Calculated properties

Task: estimate the LAK on r²SCAN geometries result for an In atom (bonded to 6 O; 2.57 Å from the defect) at an O vacancy holding one H (charge -1; as H on metal; the missing O was bonded to 2 In and 1 Ga; nearest metals Zn at 1.7 Å, In at 2.0 Å, In at 2.5 Å, Zn at 3.0 Å and Ga at 3.5 Å) in melt-quenched amorphous InGaZnO4 (quench rate 270 K/ps) (remark: such values missed their lab check, which had only other elements; a learned potential made the glass; it may ionize in a larger cell; metals trap two of the electrons, and in HSE06 such forms are almost never as stable as charge +1; the sign means little, as η is near 1).
Answer: quadrupole coupling C_Q of ¹¹⁵In -304 MHz